In2 O7 Ti2 (C2/m, monoclinic) by vdW-DF → lowest q = 0 optical phonon frequency ν_opt (minus sign if imaginary) 104.2 cm⁻¹
Bi2 K1 O6 Sc1 (R3, rhombohedral) by r²SCAN → elastic constant C13 69.79 GPa, elastic constant C33 122.1 GPa, elastic constant C44 46.37 GPa, ν_VRH 0.317, speed of sound (longitudinal, polycrystalline) 5.019 km s⁻¹, speed of sound (shear waves, polycrystal) 2.598 km s⁻¹
Co1 Pd2 Pt1 Si5 (P3m1, trigonal), -1.5% uniaxial strain along [0001] by r²SCAN+SOC → average volume per atom 15 A^3/atom
Mo1 Ta6 (I4/mmm, tetragonal) by OFR2 → density of electronic states g(E) within roughly 0.2 eV on either side of the Fermi level 1.181 states/eV per atom
Cd3Mg3S2Se4 (P3m1) by HSE → computed E_g 2.3 eV
Ca2 Cr1 O4 (I4/mmm, tetragonal), no spin by GGA-PBEsol → average volume per atom 11 A^3/atom
K1 Li1 Mg3 O4 (Cm, monoclinic) by PBEsol+D3 → computed E_g 3.3 eV
ordered Sn0.5Ge0.5Pb2 (Cm, monoclinic), at 4 GPa by GGA-PBEsol → average volume per atom 33 A^3/atom
Mn1 Se4 Ti1 V1 (Cm, monoclinic), spins up-down-up-down by HSE → largest atomic spin magnetic moment 4.237 Bohr magnetons
Co4 Cr3 Si1 (I4/mmm, tetragonal) by PET-OMat-S (machine-learned potential) (remark: without LO-TO splitting) → maximum zone-center phonon frequency (no LO-TO splitting) 347 cm⁻¹
La2 Nb1 O8 Ta1 (C2, monoclinic), -0.8% biaxial strain in the (100) plane by HSE (remark: doubtful) → directionally averaged hole effective mass (harmonic mean) 1.895 mₑ
Nb3Si5C8 (P3m1), at 4 GPa by r²SCAN → computed E_g 0.0 eV
LiScSe2 (P3m1) by TASK → CBM effective mass 0.92 mₑ
Sn5 Te7 (P-3m1, trigonal) by r²SCAN+rVV10 → a-axis length 4.317 Å, c 23.71 Å, mass per unit volume 6.451 g/cm3, mean NN distance 3.007 Å
Mn2 P2 Y1 (I4/mmm, tetragonal) by MACE-MPA-0 (machine-learned potential) → polycrystalline shear modulus in the Voigt-Reuss-Hill approximation 78.18 GPa, aggregate Young's modulus Y (VRH) 197.9 GPa, elastic constant C11 256.8 GPa, elastic constant C12 101.0 GPa, elastic constant C13 97.95 GPa, elastic constant C33 180.4 GPa
Mn3Si (P63/mmc) by LDA (remark: not the ground state; doubtful) → E_form -0.3 eV per atom [measured: Mn3Si (Fm-3m): formation enthalpy -25.6 kcal/mol, or -0.278 eV/atom (298 K)]